Simulation summary

| crystal | symmetry | system | method | ⁶⁹Ga quadrupole coupling constant [MHz] | Voronoi spin population of the atom [electrons] |
|---|---|---|---|---|---|
| GaN | - | Mn_Ga, charge +2, spin 1, about C3v symmetry, nucleus: Ga with 4 N at 1.94 to 1.97 Å, 6.08 Å from the atom with the most spin, mean of 6 alike | PBEsol on HSE06 geometries | 6.45 | 0.000 |
| β-Ga2O3 | - | Cr_Ga, charge 0, spin 3/2, on the Ga site with 6 O at a mean 2.00 Å, about Cs symmetry, nucleus: Ga with 6 O at 1.94 to 2.09 Å, 3.04 Å from the atom with the most spin, mean of 2 alike | PBEsol on HSE06 geometries | 10.6 | 0.007 |
| InGaZnO4 | P2/m | Li on Zn's site next to Si on Ga's site, Ga and Zn ordered in rows, charge +1, spin 1/2, about C1 symmetry, nucleus: Ga with 4 O at 1.84 to 1.87 Å, 2.66 Å from the atom with the most spin | DD-PBE0 on HSE06 geometries | 8.57 | -0.004 |